DFT results

GGA-PBEsol run on beta-molybdenum digermanide (space group I4/mmm), Sb(Ge), sublattice concentration 1/18 finished: DOS within ~0.4 eV of EF = 0.262 states/eV per atom
GGA-PBEsol run on Zr4N3 (space group R3m) finished: DOS within ~0.4 eV of EF = 0.458 states/eV per atom
GGA-PBEsol run on Nb5Te4 (space group I4/m), La(Nb) (12-fold site), sublattice concentration 1/15 finished: DOS within ~0.4 eV of EF = 0.674 states/eV per atom
optB88-vdW run on NbZn (space group P4/nmm) finished: DOS within ~0.4 eV of EF = 0.843 states/eV per atom